Formula; Case; Theory; Remark; Hf 4f7/2 BE shift from the substrate signal [eV]
hydroxylated monoclinic HfO2(-111), with 2.3 terminal OH and 2.3 bridging OH per nm²; "surface Hf atom (bonded to 6 O, and to F of the adsorbate; 1.7 Å below the adsorbate-free surface's top heavy atom; one of 2 alike) beside reacted ClF3 (split into ClF2 (on Hf) and F (on Hf)), coverage 0.76 per nm²"; PBEsol ΔSCF on r²SCAN+rVV10 geometries; "its lab check passed, but had no case like this; other products may be lower; less sure for a transition metal in a compound"; 0.17